HSE06 run on zinc-blende BN, Fe incorporated on the B sublattice (Fe_B), charge -1, spin 2, about D2d symmetry, nucleus: N with 3 B at 1.50 to 1.51 Å and 1 Fe at 1.84 Å, 1.84 Å from the atom with the most spin, mean of 4 alike finished: ¹⁴N principal hyperfine coupling constant (smallest in magnitude) = -0.56 MHz, ¹⁴N principal hyperfine coupling constant (middle by magnitude) = -0.92 MHz, ¹⁴N HFC tensor principal value of greatest magnitude = 2.52 MHz, core polarisation term of the ¹⁴N isotropic HFCC = -0.98 MHz
HSE06 run on wurtzite GaN (P63mc), interstitial Pt, charge +3, spin 1/2, about C1 symmetry, nucleus: N with 4 Ga at 1.96 to 2.03 Å and 1 Pt at 2.39 Å, 2.39 Å from the atom with the most spin (remark: this charge is never the stable one) finished: ¹⁴N principal hyperfine coupling constant (smallest in magnitude) = 26.4 MHz, ¹⁴N principal hyperfine coupling constant (middle by magnitude) = 26.8 MHz, ¹⁴N HFC tensor principal value of greatest magnitude = 61.0 MHz, core polarisation term of the ¹⁴N isotropic HFCC = -11.5 MHz
HSE06 run on 2H-AlN, Li incorporated on the Al sublattice (Li_Al), charge +1, spin 3/2, about C3v symmetry, nucleus: N with 3 Al at 1.87 Å and 1 Li at 2.01 Å, 3.28 Å from the atom with the most spin finished: ¹⁴N principal hyperfine coupling constant (smallest in magnitude) = 1.88 MHz, ¹⁴N principal hyperfine coupling constant (middle by magnitude) = 1.88 MHz, ¹⁴N HFC tensor principal value of greatest magnitude = 11.6 MHz, core polarisation term of the ¹⁴N isotropic HFCC = -3.96 MHz